When C6H18Cl4P2Si (P21/c) is calculated with r²SCAN+rVV10, the CBM effective mass is 3.00 m0.

When monoclinic CaMn4O13Sr6 (P2_1, monoclinic) is calculated with r²SCAN+U, the CBM effective mass is 18.00 m0.

When monoclinic CrO6Pb2U (C2/m, monoclinic) is calculated with r²SCAN+U, the CBM effective mass is 0.35 m0.

We ran r²SCAN+rVV10 on monoclinic Rb2Se6UY2 (C2/m, monoclinic) and found that its CBM effective mass is 8.30 m0.

When Sr5Se7 (P-1) is calculated with r²SCAN+rVV10, the CBM effective mass is 1.60 m0.

We ran DFT (r2SCAN) on La2TaON3 (Immm) and found that its CBM effective mass is 0.33 m0.

We ran r²SCAN+U on orthorhombic BaO11V6 (Cmcm, orthorhombic) and found that its CBM effective mass is 3.80 m0.

We ran DFT (r2SCAN) on K3AgGe4 (Pmmn) and found that its CBM effective mass is 0.57 m0.

We ran HSE06 + spin-orbit coupling on trigonal ordered Hg0.8Cd0.2S (P3m1, trigonal) and found that its CBM effective mass is 0.09 m0.

We ran DFT (r2SCAN) on WMoO6 (P21/c) and found that its CBM effective mass is 0.30 m0.

When trigonal NiO6PbTe (P-31c, trigonal) is calculated with r²SCAN+U, the CBM effective mass is 0.26 m0.

When CsYHgSe3 (Cmcm) is calculated with r²SCAN+rVV10, the CBM effective mass is 0.30 m0.

We ran r²SCAN+U on monoclinic Cr5KO8 (C2/m, monoclinic) and found that its CBM effective mass is 4.60 m0.

We ran DFT (r2SCAN) on Na2Cu2ZrS4 (C2/m) and found that its CBM effective mass is 0.51 m0.

When trigonal Br3RbV (P-3c1, trigonal) is calculated with r²SCAN+U+rVV10, the CBM effective mass is 19.00 m0.

When RbTl2WCl8 (P2/m) is calculated with r²SCAN+U+rVV10, the CBM effective mass is 2.80 m0.

When monoclinic Cs2I4Sr (C2/m, monoclinic) is calculated with r²SCAN+rVV10, the CBM effective mass is 0.59 m0.

When Gd(SH)S (P21/m) is calculated with DFT (r2SCAN), the CBM effective mass is 1.50 m0.

We ran r²SCAN+rVV10 on Cs2YGaBr6 (P21/c) and found that its CBM effective mass is 0.95 m0.

We ran DFT (r2SCAN) on trigonal Cl6LiNaOs (P-31c, trigonal) and found that its CBM effective mass is 18.00 m0.

We ran r²SCAN+U on monoclinic Fe3O10P2 (P2_1/c, monoclinic) and found that its CBM effective mass is 20.00 m0.

We ran r²SCAN+U on orthorhombic BaCrLa2O5 (Immm, orthorhombic) and found that its CBM effective mass is 0.92 m0.

We ran DFT (r2SCAN) on Cs4AgCa3F12 (Im-3m) and found that its CBM effective mass is 27.00 m0.

We ran r²SCAN+rVV10 on rhombohedral I2Mg (R-3m, rhombohedral) and found that its CBM effective mass is 0.43 m0.